Calculated properties

HSE06 run on Cu2PS4 (I-42m, tetragonal), -1.2% equibiaxial strain in (001) (remark: doubtful: it relaxed to a cell whose proportions differ from the given one's by over 8%) finished: DOS within ~0.2 eV of E_F = 0.627 states/eV per atom, total energy per atom referenced to zero strain = 1.043 meV/atom, average in-plane stress (tensile positive) = -0.516 GPa
r²SCAN run on Al2AsTi6 (P-62m, hexagonal), using the Ti6Ga2As cell parameters finished: DOS within ~0.2 eV of E_F = 0.804 states/eV per atom